Calculated properties

crystal, symmetry, functional, result
BaMg2InSn, P4/nmm, r²SCAN, per-atom electron population of the occupied Sn(5s) states 1.7; mean energy of the filled tin 5s states measured from the Fermi level -7.19 eV; per-atom electron population of the occupied Sn(5p) states 4.4; mean energy of the filled tin 5p states measured from the Fermi level -1.71 eV
KCu3O2(AsO4)2, C2/m, r²SCAN, per-atom electron population of the occupied K(3p) states 6.0; mean energy of the filled potassium 3p states measured from the valence band edge -11.65 eV; per-atom electron population of the occupied Cu(3d) states 9.1; mean energy of the filled copper 3d states measured from the valence band edge -2.90 eV; per-atom electron population of the occupied As(4s) states 0.5; mean energy of the filled arsenic 4s states measured from the valence band edge -9.17 eV
Sc2CuGe2, P4/mbm, r²SCAN, per-atom electron population of the occupied Sc(3d) states 1.9; mean energy of the filled scandium 3d states measured from the Fermi level -1.91 eV; per-atom electron population of the occupied Cu(3d) states 9.7; mean energy of the filled copper 3d states measured from the Fermi level -3.22 eV; per-atom electron population of the occupied Ge(4s) states 1.4; mean energy of the filled germanium 4s states measured from the Fermi level -9.03 eV
Ag3Au6Ga, P21/m, r²SCAN, per-atom electron population of the occupied Ag(4d) states 9.9; mean energy of the filled silver 4d states measured from the Fermi level -4.58 eV; per-atom electron population of the occupied Au(5d) states 9.7; mean energy of the filled gold 5d states measured from the Fermi level -4.54 eV; per-atom electron population of the occupied Ga(4s) states 1.4; mean energy of the filled gallium 4s states measured from the Fermi level -6.73 eV
DyCuW2O8, P-1, r²SCAN, per-atom electron population of the occupied O(2p) states 4.8; mean energy of the filled oxygen 2p states measured from the valence band edge -4.89 eV
ScMgCsS3, Cmcm, r²SCAN+rVV10, per-atom electron population of the occupied Cs(5p) states 6.0; mean energy of the filled cesium 5p states measured from the valence band edge -7.49 eV; per-atom electron population of the occupied Sc(3d) states 1.6; per-atom electron population of the occupied S(3p) states 5.1; mean energy of the filled sulfur 3p states measured from the valence band edge -1.60 eV
SnNi21B20, Pm-3m, r²SCAN, per-atom electron population of the occupied Ni(3d) states 8.8; mean energy of the filled nickel 3d states measured from the Fermi level -2.26 eV; per-atom electron population of the occupied Sn(5s) states 1.8; mean energy of the filled tin 5s states measured from the Fermi level -6.86 eV; per-atom electron population of the occupied Sn(5p) states 2.5; mean energy of the filled tin 5p states measured from the Fermi level -3.57 eV
ordered RbI0.75Br0.25, Cmmm, r²SCAN+rVV10, per-atom electron population of the occupied Rb(4p) states 6.0; mean energy of the filled rubidium 4p states measured from the valence band edge -9.39 eV; per-atom electron population of the occupied I(5p) states 5.7; mean energy of the filled iodine 5p states measured from the valence band edge -0.48 eV; per-atom electron population of the occupied Br(4p) states 5.8; mean energy of the filled bromine 4p states measured from the valence band edge -0.94 eV